Relaxed structures from a DFT study of In on Al's site at the As core of the 30° Shockley partial in AlAs (F-43m)

They can include metastable forms and reference structures, such as a clean host or a free molecule. Learned potentials proposed many of the starting structures, and made any amorphous part.

The defect in the dipole's cell (Al287As288In, charge +2), relaxed in r2SCAN:
576
Lattice="21.4726 -19.6914 0.9582 20.3661 19.6914 -0.876 0 0 16.0645" pbc="T T T"
As 12.513 9.414 -0.373
Al 14.849 10.224 -0.258
Al 28.766 10.235 -0.314
As 17.218 6.141 -0.203
As 24.183 6.132 -0.169
Al 19.541 6.95 -0.169
Al 26.488 6.954 -0.222
As 19.512 9.407 -0.188
As 26.463 9.405 -0.233
Al 21.831 10.218 -0.182
As 14.874 12.693 -0.24
As 21.829 12.675 -0.152
Al 17.21 13.504 -0.164
Al 24.142 13.487 -0.181
As 21.942 2.854 -0.084
Al 17.288 3.687 -0.134
Al 24.245 3.679 -0.106
As 24.158 15.941 -0.109
As 17.271 15.969 -0.082
Al 19.608 16.803 -0.055
Al 15.258 0.417 0.031
Al 22.068 0.401 0.042
As 13.019 -0.462 0.105
Al 26.905 -2.874 0.241
Al 13.02 -2.926 0.271
As 29.339 -6.958 0.39
Al 10.749 -6.327 0.449
As 10.79 -3.922 0.444
As 31.686 -3.609 0.387
Al 31.666 -6.106 0.482
As 8.402 -7.018 0.59
Al 6.093 -2.938 0.684
As 6.096 -0.481 0.739
Al 34.045 -2.859 0.805
Al 3.893 0.441 0.937
As 41.259 -0.423 1.047
Al 38.965 0.417 1.1
As 34.246 -0.396 1.167
As 4.244 2.881 1.208
Al 6.597 3.714 1.269
As 6.65 6.17 1.367
Al 34.576 3.777 1.462
As 34.593 6.213 1.503
Al 9.003 6.936 1.556
Al 11.347 10.256 1.612
As 9.687 -0.673 1.687
As 11.443 2.818 1.672
As 32.259 3.041 1.665
As 13.71 6.139 1.712
Al 29.949 7.013 1.659
As 29.942 9.452 1.674
Al 13.767 3.679 1.787
Al 27.7 3.699 1.845
As 20.707 6.133 1.848
As 27.659 6.151 1.779
Al 23.021 6.949 1.839
Al 16.04 6.953 1.791
As 16.022 9.416 1.764
As 22.992 9.404 1.823
Al 18.35 10.226 1.817
Al 25.305 10.22 1.784
As 18.363 12.689 1.847
As 25.299 12.674 1.811
As 18.459 2.861 1.898
As 25.412 2.858 1.908
Al 20.774 3.677 1.913
Al 20.687 13.506 1.866
As 20.737 15.968 1.947
Al 23.06 16.8 1.928
As 30.122 -0.427 2.028
Al 11.826 0.404 2.037
Al 25.554 0.405 2.03
As 16.312 -0.415 2.102
As 23.258 -0.424 2.053
Al 18.614 0.409 2.061
Al 32.264 0.672 2.108
As 18.761 -16.816 2.191
Al 21.083 -15.984 2.16
As 21.146 -13.525 2.241
As 21.082 -3.692 2.184
Al 16.441 -2.871 2.208
Al 23.396 -2.878 2.193
Al 16.541 -12.678 2.299
Al 23.472 -12.707 2.254
As 16.536 -10.229 2.326
As 23.493 -10.246 2.283
Al 18.851 -9.416 2.282
Al 25.82 -9.432 2.329
As 18.825 -6.962 2.266
As 25.813 -6.969 2.302
Al 14.183 -6.164 2.344
Al 21.142 -6.149 2.252
As 14.142 -3.706 2.301
As 28.102 -3.69 2.287
Al 30.428 -2.867 2.339
Al 28.14 -6.157 2.375
Al 9.579 -3.048 2.371
As 30.496 -10.277 2.472
Al 11.897 -9.449 2.458
As 11.883 -7.005 2.489
As 32.839 -6.953 2.518
Al 7.24 -6.2 2.61
Al 35.184 -6.174 2.718
As 7.253 -3.745 2.663
As 35.24 -3.705 2.796
In 7.503 0.432 2.754
Al 37.597 -2.896 2.893
As 2.838 -0.425 2.965
Al 0.546 0.419 3.015
As 37.816 -0.437 3.092
Al 35.546 0.409 3.154
As 7.832 2.979 3.293
As 35.683 2.873 3.425
Al 33.439 7.008 3.532
Al 10.219 3.626 3.619
As 10.196 6.102 3.597
As 12.519 9.425 3.644
Al 31.105 3.845 3.683
As 31.107 6.264 3.664
Al 12.523 6.951 3.699
Al 28.779 10.244 3.698
As 14.945 2.856 3.836
As 28.867 2.876 3.847
As 17.211 6.133 3.814
As 24.191 6.136 3.846
Al 19.536 6.948 3.848
Al 26.495 6.965 3.792
As 19.513 9.407 3.828
As 26.471 9.416 3.782
Al 14.852 10.233 3.761
Al 21.833 10.223 3.834
As 14.871 12.701 3.782
Al 24.158 13.501 3.835
As 21.948 2.857 3.931
Al 17.276 3.675 3.887
Al 24.249 3.681 3.909
As 21.841 12.683 3.864
Al 17.206 13.506 3.857
As 17.259 15.969 3.945
As 24.206 15.962 3.909
Al 28.957 0.415 4.026
Al 19.593 16.801 3.967
As 19.803 -0.42 4.063
As 26.685 -0.43 4.073
Al 15.088 0.408 4.078
Al 22.099 0.404 4.052
As 22.223 -16.813 4.162
Al 17.627 -15.979 4.216
Al 24.557 -15.983 4.178
As 17.611 -3.695 4.212
As 24.576 -3.699 4.223
Al 19.916 -2.874 4.184
As 12.751 -0.429 4.187
As 17.676 -13.521 4.292
As 24.628 -13.523 4.265
Al 19.995 -12.699 4.257
Al 26.96 -12.706 4.334
As 20.005 -10.241 4.287
Al 15.381 -9.423 4.346
Al 22.327 -9.426 4.287
As 15.357 -6.972 4.336
As 22.308 -6.967 4.269
Al 17.666 -6.15 4.276
Al 24.631 -6.158 4.297
Al 12.959 -2.884 4.294
Al 26.894 -2.881 4.262
As 13.073 -10.249 4.435
As 26.994 -10.241 4.351
As 29.341 -6.955 4.406
As 31.699 -3.614 4.401
Al 29.329 -9.435 4.457
Al 10.691 -6.15 4.481
Al 31.671 -6.11 4.497
As 10.647 -3.662 4.49
As 8.396 -6.996 4.603
Al 6.163 -2.925 4.735
Al 34.069 -2.885 4.801
As 6.351 -0.473 4.936
Al 4.053 0.416 4.964
As 41.21 -0.425 5.08
Al 38.924 0.419 5.14
Al 32.232 0.673 5.087
As 34.374 -0.437 5.154
As 4.263 2.874 5.215
Al 6.605 3.708 5.306
As 6.658 6.166 5.394
Al 34.589 3.773 5.453
As 34.597 6.21 5.519
As 32.281 3.021 5.647
Al 9.007 6.938 5.572
Al 11.348 10.258 5.63
As 11.401 2.794 5.714
As 13.698 6.121 5.733
Al 29.946 7.019 5.693
As 29.94 9.457 5.695
Al 13.745 3.655 5.816
Al 27.695 3.703 5.843
As 27.657 6.154 5.795
Al 16.032 6.943 5.808
As 16.019 9.407 5.778
As 22.99 9.402 5.839
Al 18.348 10.221 5.833
Al 25.302 10.214 5.801
As 25.293 12.666 5.833
As 18.464 2.861 5.91
As 25.409 2.858 5.925
Al 20.777 3.677 5.926
As 20.708 6.132 5.862
Al 23.021 6.947 5.853
As 18.365 12.683 5.861
Al 20.689 13.504 5.879
Al 23.06 16.805 5.934
As 30.24 -0.387 6.017
Al 18.626 0.408 6.043
As 20.741 15.966 5.956
As 16.33 -0.422 6.055
As 23.245 -0.425 6.086
Al 25.538 0.405 6.069
As 18.751 -16.814 6.212
Al 21.074 -15.981 6.179
As 21.08 -3.693 6.207
Al 16.441 -2.877 6.207
Al 23.393 -2.879 6.213
As 21.143 -13.523 6.258
Al 16.543 -12.678 6.314
Al 23.467 -12.699 6.272
As 16.537 -10.229 6.347
As 23.493 -10.24 6.299
Al 18.852 -9.417 6.301
Al 25.821 -9.426 6.349
As 18.825 -6.962 6.287
As 25.818 -6.962 6.319
Al 14.188 -6.17 6.344
Al 21.141 -6.15 6.272
As 14.144 -3.715 6.279
As 28.118 -3.678 6.299
Al 30.445 -2.839 6.341
Al 11.656 0.391 6.267
Al 11.896 -9.452 6.441
As 11.886 -7.01 6.435
Al 28.147 -6.148 6.391
As 30.497 -10.275 6.489
As 32.837 -6.95 6.539
Al 7.238 -6.231 6.641
Al 9.535 -3.014 6.624
Al 35.179 -6.165 6.742
As 7.236 -3.789 6.726
As 35.225 -3.692 6.831
Al 37.582 -2.885 6.917
As 2.84 -0.419 6.934
Al 0.553 0.422 7
Al 7.356 0.438 7.003
As 37.743 -0.419 7.134
Al 35.461 0.463 7.224
As 9.536 -0.607 7.253
As 7.778 2.859 7.318
As 35.666 2.905 7.451
Al 33.434 7.015 7.545
Al 10.166 3.608 7.644
As 10.174 6.087 7.615
Al 31.106 3.766 7.681
As 31.121 6.207 7.672
Al 12.509 6.938 7.715
As 12.513 9.415 7.66
Al 28.769 10.231 7.718
As 14.97 2.858 7.849
As 17.218 6.141 7.83
Al 26.488 6.954 7.81
As 19.513 9.409 7.845
As 26.464 9.405 7.8
Al 14.849 10.225 7.775
As 14.874 12.694 7.793
As 21.943 2.854 7.948
As 28.85 2.891 7.857
Al 17.288 3.686 7.899
Al 24.245 3.679 7.927
As 24.183 6.132 7.864
Al 19.541 6.951 7.863
Al 21.833 10.222 7.851
As 21.834 12.68 7.882
Al 17.209 13.504 7.869
Al 24.148 13.496 7.852
As 24.169 15.954 7.927
Al 29.031 0.455 7.995
As 17.27 15.969 7.951
Al 19.606 16.803 7.98
As 19.764 -0.418 8.084
As 26.748 -0.419 8.074
Al 15.241 0.415 8.07
Al 22.069 0.4 8.073
As 22.227 -16.811 8.172
Al 17.622 -15.976 8.238
Al 24.562 -15.983 8.185
As 17.594 -3.691 8.229
As 24.586 -3.693 8.237
Al 19.903 -2.872 8.2
As 12.995 -0.462 8.151
As 17.676 -13.519 8.309
As 24.629 -13.523 8.276
Al 19.994 -12.699 8.275
As 20.008 -10.241 8.304
Al 22.329 -9.425 8.306
As 22.314 -6.966 8.285
Al 24.635 -6.153 8.313
Al 17.655 -6.147 8.293
Al 13.018 -2.925 8.306
Al 26.905 -2.874 8.273
Al 26.962 -12.708 8.353
As 13.054 -10.229 8.449
As 26.993 -10.243 8.37
Al 15.37 -9.419 8.362
As 15.342 -6.966 8.354
As 29.339 -6.957 8.424
As 31.686 -3.609 8.42
Al 29.329 -9.437 8.475
Al 10.746 -6.31 8.488
Al 31.666 -6.105 8.515
As 10.781 -3.899 8.49
As 8.406 -7.024 8.624
Al 6.104 -2.909 8.742
Al 34.044 -2.859 8.837
As 6.139 -0.438 8.91
Al 3.903 0.442 8.993
As 41.251 -0.423 9.087
Al 38.96 0.417 9.135
As 34.245 -0.396 9.198
As 4.235 2.885 9.239
Al 6.597 3.685 9.318
As 6.653 6.147 9.413
Al 34.575 3.776 9.493
As 34.593 6.212 9.534
Al 9 6.929 9.593
Al 11.345 10.252 9.646
As 11.442 2.816 9.701
As 32.258 3.041 9.697
As 13.707 6.136 9.745
Al 29.95 7.009 9.691
As 29.944 9.447 9.706
As 9.598 -0.619 9.786
Al 13.765 3.677 9.82
As 27.66 6.15 9.811
Al 16.038 6.952 9.824
As 16.021 9.414 9.796
Al 18.349 10.226 9.85
Al 25.304 10.218 9.816
As 25.299 12.672 9.844
As 18.46 2.86 9.93
As 25.413 2.857 9.94
Al 20.774 3.677 9.945
Al 27.7 3.699 9.877
As 20.707 6.132 9.88
Al 23.02 6.949 9.872
As 22.992 9.404 9.856
As 18.363 12.688 9.879
Al 20.688 13.506 9.899
As 20.737 15.968 9.98
Al 23.059 16.802 9.962
As 16.312 -0.417 10.131
As 23.259 -0.424 10.084
As 30.121 -0.427 10.06
Al 11.789 0.4 10.08
Al 18.614 0.408 10.091
Al 25.555 0.405 10.062
Al 32.263 0.672 10.138
As 18.759 -16.815 10.224
Al 21.08 -15.983 10.194
As 21.082 -3.693 10.216
Al 16.442 -2.873 10.239
Al 23.396 -2.878 10.224
As 21.144 -13.524 10.275
Al 16.541 -12.679 10.33
Al 23.47 -12.707 10.289
As 23.492 -10.246 10.317
Al 18.851 -9.417 10.314
As 18.826 -6.962 10.297
As 25.812 -6.968 10.337
Al 21.142 -6.149 10.284
As 14.145 -3.709 10.332
As 28.102 -3.69 10.32
As 16.536 -10.229 10.357
Al 25.818 -9.43 10.366
Al 14.186 -6.166 10.375
Al 28.14 -6.157 10.408
Al 9.566 -3.023 10.417
Al 30.428 -2.867 10.371
As 30.494 -10.283 10.506
Al 11.898 -9.451 10.488
As 11.886 -7.008 10.517
As 32.838 -6.956 10.551
Al 7.242 -6.215 10.641
As 7.258 -3.766 10.695
Al 35.182 -6.176 10.751
As 35.238 -3.707 10.829
Al 7.503 0.41 10.774
Al 37.594 -2.897 10.925
As 2.828 -0.425 11.005
As 37.809 -0.437 11.125
Al 0.539 0.42 11.053
Al 35.54 0.409 11.187
As 7.821 2.821 11.308
As 35.682 2.873 11.458
Al 10.191 3.587 11.644
As 10.182 6.072 11.628
Al 33.439 7.006 11.563
Al 31.105 3.844 11.716
As 31.107 6.263 11.697
Al 12.511 6.933 11.731
As 12.512 9.411 11.677
Al 28.781 10.237 11.729
As 17.211 6.133 11.846
Al 26.495 6.963 11.823
As 26.471 9.414 11.814
Al 14.846 10.226 11.793
As 14.867 12.695 11.813
As 14.946 2.855 11.867
As 28.867 2.875 11.879
Al 17.276 3.675 11.919
Al 24.249 3.68 11.941
As 24.191 6.135 11.878
Al 19.536 6.948 11.88
As 19.514 9.408 11.86
Al 21.834 10.225 11.866
As 21.845 12.686 11.896
Al 17.203 13.503 11.889
Al 24.163 13.507 11.867
As 24.216 15.971 11.94
As 21.948 2.856 11.963
As 17.256 15.966 11.976
Al 19.589 16.799 11.998
As 19.806 -0.42 12.092
As 26.685 -0.429 12.105
Al 15.092 0.407 12.105
Al 22.101 0.404 12.083
Al 28.957 0.415 12.058
As 22.22 -16.812 12.196
Al 17.625 -15.978 12.249
Al 24.555 -15.986 12.213
As 17.613 -3.697 12.243
Al 19.917 -2.875 12.216
As 12.758 -0.434 12.21
As 17.674 -13.52 12.324
As 24.627 -13.526 12.299
Al 19.992 -12.698 12.29
As 20.004 -10.24 12.32
Al 22.325 -9.426 12.321
As 22.307 -6.967 12.301
Al 17.667 -6.151 12.307
Al 24.629 -6.155 12.329
As 24.575 -3.697 12.255
Al 12.963 -2.888 12.324
Al 26.893 -2.881 12.295
Al 26.961 -12.714 12.369
As 26.993 -10.247 12.384
Al 15.381 -9.424 12.377
As 15.359 -6.974 12.367
As 29.34 -6.958 12.439
As 31.698 -3.616 12.434
As 13.074 -10.252 12.464
Al 29.328 -9.438 12.491
Al 10.694 -6.158 12.509
Al 31.67 -6.112 12.53
As 10.653 -3.672 12.515
As 8.4 -7.007 12.633
Al 6.176 -2.908 12.746
Al 34.068 -2.886 12.833
As 6.433 -0.441 12.838
Al 4.09 0.407 12.973
As 41.197 -0.427 13.11
Al 32.231 0.673 13.122
As 34.372 -0.438 13.188
Al 38.916 0.42 13.172
As 4.268 2.864 13.246
Al 6.619 3.668 13.315
As 6.663 6.135 13.415
Al 34.588 3.774 13.487
As 34.596 6.21 13.552
Al 9.005 6.927 13.601
As 11.401 2.786 13.741
As 32.28 3.021 13.681
Al 29.946 7.018 13.726
As 29.94 9.455 13.73
Al 11.346 10.253 13.661
Al 13.743 3.652 13.845
As 13.696 6.118 13.765
As 27.657 6.153 13.828
Al 16.03 6.941 13.84
As 16.018 9.405 13.81
Al 25.302 10.213 13.831
As 18.465 2.861 13.942
Al 27.695 3.702 13.875
As 20.708 6.132 13.894
Al 23.021 6.947 13.884
As 22.99 9.401 13.87
Al 18.347 10.22 13.864
As 18.364 12.682 13.892
As 25.293 12.664 13.863
Al 20.688 13.503 13.91
As 30.238 -0.388 14.05
As 25.409 2.858 13.957
Al 20.777 3.677 13.958
As 20.74 15.965 13.985
Al 23.06 16.804 13.961
As 16.339 -0.423 14.08
As 23.245 -0.425 14.119
Al 18.631 0.408 14.072
Al 25.538 0.405 14.102
As 18.749 -16.813 14.245
Al 21.073 -15.98 14.213
As 21.08 -3.693 14.24
Al 16.444 -2.878 14.238
Al 23.393 -2.879 14.246
As 21.141 -13.522 14.291
Al 16.542 -12.678 14.348
Al 23.465 -12.701 14.305
As 23.492 -10.24 14.331
Al 18.851 -9.416 14.334
As 18.824 -6.961 14.321
As 25.817 -6.961 14.35
Al 21.14 -6.149 14.304
As 14.147 -3.717 14.309
As 28.117 -3.678 14.331
Al 11.673 0.384 14.287
As 16.536 -10.228 14.38
Al 25.819 -9.425 14.378
Al 14.19 -6.172 14.375
Al 28.146 -6.148 14.423
Al 30.444 -2.839 14.374
As 30.496 -10.284 14.52
Al 11.898 -9.459 14.471
As 11.89 -7.019 14.461
As 32.836 -6.954 14.57
Al 9.543 -3.033 14.642
Al 7.238 -6.235 14.663
As 7.238 -3.795 14.737
Al 35.178 -6.168 14.774
As 35.225 -3.694 14.863
Al 37.581 -2.886 14.949
As 2.842 -0.418 14.937
Al 0.555 0.422 15.016
Al 7.382 0.427 14.965
As 9.56 -0.627 15.246
As 37.741 -0.42 15.168
Al 35.46 0.464 15.258
As 7.785 2.847 15.348
As 35.665 2.905 15.484
As 10.175 6.083 15.647
Al 33.434 7.015 15.579
Al 10.17 3.603 15.674
Al 31.106 3.766 15.715
As 31.121 6.208 15.707
Al 12.509 6.936 15.747
As 14.97 2.859 15.88
As 28.85 2.891 15.889
Al 29.031 0.455 16.027
As 19.764 -0.417 16.117
As 26.747 -0.419 16.107
As 22.231 -16.812 16.203
Al 24.568 -15.988 16.217
Al 19.902 -2.872 16.233
Al 17.622 -15.976 16.27
As 17.675 -13.519 16.342
As 24.63 -13.527 16.305
Al 19.994 -12.698 16.308
As 20.008 -10.241 16.337
Al 22.328 -9.425 16.337
As 22.313 -6.965 16.317
Al 24.635 -6.153 16.344
Al 17.654 -6.146 16.326
As 17.593 -3.69 16.263
As 24.585 -3.692 16.27
Al 26.963 -12.71 16.368
As 26.993 -10.244 16.393
Al 15.369 -9.419 16.395
As 15.341 -6.965 16.388
As 13.053 -10.229 16.483
Al 29.329 -9.438 16.503
